compound	method	remark	result
isolated Cu adatom on the clean, Ti-terminated TiN(111) surface	transition-state theory on rev-vdW-DF2	the same calculation in r2SCAN+rVV10 missed its lab check on barriers; the program warned about an electronic state; only a scale, as the barrier is under 3 kT	adatom hop rate per path along the easy diffusion direction at 250 °C 1.2e+11 s⁻¹; adatom hop rate per path along the easy diffusion direction at 400 °C 2.2e+11 s⁻¹
one nitrogen atom adsorbed on a graphene sheet	transition-state theory on PBEsol	the same calculation in r2SCAN+rVV10 missed its lab check on barriers; the prefactor is assumed, and may be tenfold off	adatom hop rate per path along the easy diffusion direction at 25 °C 1.1e-05 s⁻¹; adatom hop rate per path along the easy diffusion direction at 100 °C 0.051 s⁻¹; adatom hop rate per path along the easy diffusion direction at 250 °C 840 s⁻¹; adatom hop rate per path along the easy diffusion direction at 400 °C 190000 s⁻¹
single Cu atom adsorbed on Ir(111) at a biaxial strain of −3%	transition-state theory on RPBE with r²SCAN+rVV10's prefactor	not checked against measurements; only a scale, as the barrier is under 3 kT	adatom hop rate per path along the easy diffusion direction at 250 °C 1.4e+11 s⁻¹; adatom hop rate per path along the easy diffusion direction at 400 °C 2.6e+11 s⁻¹
single cobalt adatom on Ru(0001) whose surface layer is a quarter Mn	transition-state theory on r²SCAN+rVV10 with PBEsol's prefactor	not checked against measurements; the program warned about an electronic state; the added element's arrangement is assumed	adatom hop rate per path along the easy diffusion direction at 25 °C 4100 s⁻¹; adatom hop rate per path along the easy diffusion direction at 100 °C 270000 s⁻¹; adatom hop rate per path along the easy diffusion direction at 250 °C 3.1e+07 s⁻¹; adatom hop rate per path along the easy diffusion direction at 400 °C 4.3e+08 s⁻¹
single tungsten atom on the (0001) face of rhenium	transition-state theory on PBEsol with r²SCAN+rVV10's prefactor	the same calculation in r2SCAN+rVV10 missed its lab check on barriers	adatom hop rate per path along the easy diffusion direction at 25 °C 860000 s⁻¹; adatom hop rate per path along the easy diffusion direction at 100 °C 1.7e+07 s⁻¹; adatom hop rate per path along the easy diffusion direction at 250 °C 4.8e+08 s⁻¹; adatom hop rate per path along the easy diffusion direction at 400 °C 3.1e+09 s⁻¹
a single Sn adatom on bare θ-TaN(0001), ending in Ta	transition-state theory on r²SCAN+rVV10 with rev-vdW-DF2's prefactor	this method missed its lab check on barriers; the program warned about an electronic state; the slab's magnetism may be an artefact	adatom hop rate per path along the easy diffusion direction at 25 °C 1.2e+09 s⁻¹; adatom hop rate per path along the easy diffusion direction at 100 °C 5.4e+09 s⁻¹; adatom hop rate per path along the easy diffusion direction at 250 °C 2.8e+10 s⁻¹; adatom hop rate per path along the easy diffusion direction at 400 °C 7.1e+10 s⁻¹
single tungsten adatom on Cu(111) whose surface layer is a quarter Zn	transition-state theory on r²SCAN+rVV10	not checked against measurements; the added element's arrangement is assumed	adatom hop rate per path along the easy diffusion direction at 25 °C 7.7e+07 s⁻¹; adatom hop rate per path along the easy diffusion direction at 100 °C 5.4e+08 s⁻¹; adatom hop rate per path along the easy diffusion direction at 250 °C 5.1e+09 s⁻¹; adatom hop rate per path along the easy diffusion direction at 400 °C 1.7e+10 s⁻¹
single cobalt atom on the (111) face of aluminum	transition-state theory on r²SCAN+rVV10	this method missed its lab check on barriers; functionals disagree on its spin	adatom hop rate per path along the easy diffusion direction at 25 °C 3.8e+10 s⁻¹; adatom hop rate per path along the easy diffusion direction at 100 °C 9.6e+10 s⁻¹